Calculated properties

When NH2NH on EtCp-precovered Ir(211) (1.6 EtCp/nm²) (surface cell area 1.82 nm²) is calculated with rev-vdW-DF2, the shortest bond from adsorbate N to surface Ir is 2.00 Å, the N-H bond length within the adsorbate is 1.03 Å and the N-N bond length within the adsorbate is 1.45 Å.